Simulation summary

## Pt7Mn (I4/mmm, tetragonal), +1% [110] uniaxial strain
DFT-r2SCAN results
near-Fermi-level density of states (DOS, window half-width ≈ 0.2 eV): 0.977 states/eV per atom
spin polarisation near the Fermi level: 15.97 %
highest spin moment of any atom: 4.072 μ_B
E(ε) − E(0): 1.036 meV per atom
tension-positive uniaxial stress: 2.250 GPa

## In5GaAs3Sb3 (Pmm2, orthorhombic), +2.4% [100] uniaxial strain
DFT-r2SCAN results
longest Sb bond length in the first coordination shell: 2.837 angstrom
average lateral strain: -0.694 %

## ordered Hf0.8Zr0.2Ir (P4/mmm, tetragonal)
PET-OMat-S (machine-learned potential) results
lowest zone-center optical phonon frequency (negative if imaginary): 28.93 cm⁻¹

## CH3N3O2S (P-1, triclinic)
HSE06+D3 results
calculated minimum vertical band gap: 5.847 eV